Calculated properties

monoclinic RbCr5S8 in No. 12 by r2SCAN => largest spin moment on one atom 3.080 μB
cubic MoRu2Zn in No. 225 by vdW-DF3-opt1 => bulk modulus 266 GPa